Simulation summary

| formula | space group | system | theory | remark | result |
|---|---|---|---|---|---|
| SiOCN (amorphous, 11 at% H, model formula Si40O40N18C10H14) | - | reaction Si-O + H2O → Si-OH + H-O of one molecule with one Si-O bond, attack at the Si of one SiO2N2 unit, 1.65 Å bond picked for low saddle-point energy, leaving O shared by 2 Si with a bridging angle of 134° | r²SCAN+rVV10 | the glass is a bond-switching model | zero-point correction to the energy of the molecule beside the bond before it reacts (relative to the free gas and the empty glass) 0.08 eV; zero-point correction to the transition-state energy (relative to the free gas and the empty glass) 0.01 eV; zero-point correction to the reaction energy (from the free gas and the empty glass) 0.11 eV |
| cubic aluminum | Fm-3m | shear plane (111), shear direction [11-2], constant isotropic confining pressure 8 GPa, all other stresses relaxed, stress and strain zeroed after pressurization | DFT (PBEsol) | past the first instability in r2SCAN | true shear stress (at 17.5% shear strain) 4.53 GPa; true shear stress (at 18.8% shear strain) 4.59 GPa; true shear stress (at 21% shear strain) 4.49 GPa; true shear stress (at 24.5% shear strain) 3.96 GPa |
| gaseous CH2ClCH2Cl | - | name: 1,2-dichloroethane | B2GP-PLYP-D3(BJ)//ωB97X-D3(BJ) | not checked against measurements | adiabatic electron affinity (the anion is in loosely held pieces) 0.54 eV; anion vertical detachment energy (the anion is in loosely held pieces) 3.49 eV |
| reaction MoH2Cp2* + O* → MoH2(cyclo[CCHCHCHCH])(Cp)* + OH* on Mo(111) | - | - | harmonic transition-state theory on r²SCAN+rVV10//rev-vdW-DF2 | the same calculation in rev-vdW-DF2 missed its lab check on barriers | log10 of the forward rate constant in s⁻¹ (200 °C, per site at unit coverages) 5.9; log10 of the forward rate constant in s⁻¹ (300 °C, per site at unit coverages) 7.1; log10 of the forward rate constant in s⁻¹ (400 °C, per site at unit coverages) 8.0; log10 of the backward rate constant in s⁻¹ (300 °C, per site at unit coverages) -5.5 |
| SiH3Cl adsorbed on Si-terminated ZrSi2(021) (axes c < a < b) | - | - | RPBE//rev-vdW-DF2 | the same calculation in rev-vdW-DF2 missed its lab check | adsorption energy (negative if bound) 0.05 eV; formation energy (against SiH4(g), HCl(g) and H2(g)) -0.63 eV |
| 4H-silicon carbide | - | Ti_Si center, 4H polytype, charge -1, spin 1/2, on the quasi-cubic site of Si, about C1 symmetry, nucleus: Si with 4 C at 1.84 to 1.90 Å, 3.18 Å from the atom with the most spin, the lower in isotropic coupling's size of 2 such | DD-PBE0 on HSE06 geometries | not fully relaxed; sensitive to the k-mesh; the isotropic part lacks core polarization | isotropic ²⁹Si hyperfine coupling a -26.4 MHz; axial ²⁹Si hyperfine coupling b (A∥ = a + 2b) -1.02 MHz |
| gas-phase reaction NbCl2 → NbCl + Cl | - | - | a collision-limit estimate on r²SCAN-D4//PBE0-D3(BJ) | not checked against measurements | log10 of an upper bound on the high-pressure rate constant in s⁻¹ (200 °C) -37.7; log10 of an upper bound on the high-pressure rate constant in s⁻¹ (300 °C) -28.3; log10 of an upper bound on the high-pressure rate constant in s⁻¹ (400 °C) -21.6 |
| formation of SeS⁺ by gas-phase elimination of atomic S from the rearranged molecular ion SeS2⁺ | - | - | ωB97M-V//ωB97X-D3(BJ) | not checked against measurements | dissociation energy at 0 K 2.93 eV |